Q: What does PBE give for Cd₃SeTe₂ in P6₃mc, No. 186?
A: The volume is 34.1 Å3/atom.

Task: estimate the r2SCAN result for Ni₄Sn₃Si in Pm, No. 6 (biaxially strained by +1.5% in the (010) plane).
Answer: length of lattice vector a 5.830 Å, cell parameter along the b axis 3.532 Å, lattice constant c 6.095 Å, density ρ 8.189 g/cm3, ⟨d_NN⟩ 2.420 Å and smallest first-neighbour distance of silicon 2.248 Å

Q: What does PBE give for MnCd₂S₃ in I-4m2, No. 119 (remark: doubtful: it includes the strain energy of another functional's geometry)?
A: The ΔH_f is -0.68 eV/atom.

Task: estimate the PBEsol result for zirconium nickel stannide in P-62m, No. 189.
Answer: density of states within about 0.2 eV of the Fermi energy 0.569 states/eV per atom

Q: What does BLYP give for GeSiO4 in Cc (-1% biaxial strain in the (100) plane)?
A: The volume is 15.2 Å3/atom.

Task: estimate the SevenNet-l3i5 (machine-learned potential) result for TiNiSi₄ in F222, No. 22 (remark: doubtful: it relaxed to a cell whose proportions differ from the given one's by over 8%).
Answer: bulk modulus B 133 GPa

Q: What does LDA give for InGa₂AsSb₂ in I-4m2, No. 119 (-0.5% axial strain in the [100] direction)?
A: The volume is 27.7 Å3/atom.

Q: What does PBEsol give for Sc₂GaAlO₆ in P-6m2, No. 187?
A: The length of lattice vector a is 3.257 Å, the lattice constant c is 11.62 Å, the density ρ is 4.397 g/cm3, the ⟨d_NN⟩ is 1.939 Å, the smallest first-neighbour distance of aluminum is 1.856 Å and the distance from Al to its farthest first-shell neighbor is 1.880 Å.

Q: What does r2SCAN+rVV10 give for Sn₂S₂SeTe in P3m1, No. 156?
A: The density of states within about 0.4 eV of the Fermi energy is 0.449 states/eV per atom.

Task: estimate the PET-OMat-S (machine-learned potential) result for Co₂HfWO₈ in Amm2, No. 38 (remark: not the ground state).
Answer: lowest optical phonon frequency at Γ (imaginary shown as negative) 69.71 1/cm

Q: What does PBEsol give for rock-salt potassium iodide (-0.5% axial strain in the [110] direction)?
A: The strain energy E_s is 0.042 meV atom⁻¹ and the uniaxial stress (tension positive) is -0.057 GPa.

Q: What does PBEsol give for Hf₃N₂S₃ in P-62m, No. 189?
A: The volume is 15.4 Å3/atom.

Task: estimate the r2SCAN+SOC result for PbSnTe2 in P4/mmm (+2.4% uniaxial strain along [001]).
Answer: strain energy E_s 6.192 meV atom⁻¹ and uniaxial stress (tension positive) 2.364 GPa

Q: What does MACE-MPA-0 (machine-learned potential) give for Ba₂HfRuO₆ in Fm-3m, No. 225 (+1.5% axial strain in the [001] direction)?
A: The strain energy E_s is 2.188 meV atom⁻¹ and the uniaxial stress (tension positive) is 3.260 GPa.

Task: estimate the PBE result for ZrSnO4 in Cmmm.
Answer: density ρ 5.934 g/cm3, ⟨d_NN⟩ 2.095 Å, length of lattice vector a 6.857 Å, cell parameter along the b axis 6.923 Å, lattice constant c 3.230 Å and average nearest-neighbor distance at the 6-coordinate Zr site 2.105 Å

Q: What does PBE+D3(BJ) give for HfZrTa₂Te₈ in P2/m, No. 10?
A: The volume is 26.7 Å3/atom.

Q: What does LDA give for manganese monoselenide in R-3m, No. 166 (remark: doubtful)?
A: The electron effective mass m* is 0.64 m0.

Task: estimate the PBE result for BaSrCuO3 in Imm2.
Answer: density ρ 5.674 g/cm3 and ⟨d_NN⟩ 2.182 Å

Q: What does PBE give for CrTiRu2O8 in P2/m (remark: doubtful)?
A: The volume is 10.4 Å3/atom.

Q: What does PBE give for Ga₂AlN₂Sb in Cm, No. 8?
A: The volume is 15.9 Å3/atom.

Task: estimate the LDA result for Co₄AlGe in P-6m2, No. 187.
Answer: density of states within about 0.2 eV of the Fermi energy 1.534 states/eV per atom and maximum atom-resolved spin moment 0.000 μ_B

Task: estimate the PBEsol result for MgLi2 in Fd-3m (+2% biaxial strain in the (001) plane).
Answer: volume 20.2 Å3/atom

Q: What does SevenNet-0 (machine-learned potential) give for yttrium orthoniobate in P-4m2, No. 115?
A: The lowest optical phonon frequency at Γ (imaginary shown as negative) is -138.8 1/cm.

Q: What does PBE+D3(BJ) give for In3GaSe4 in P3m1 (-3% biaxial strain in the (0001) plane)?
A: The length of lattice vector a is 3.843 Å, the lattice constant c is 16.89 Å, the density ρ is 5.612 g/cm3, the ⟨d_NN⟩ is 2.591 Å, the smallest first-neighbour distance of indium is 2.620 Å and the distance from In to its farthest first-shell neighbor is 2.782 Å.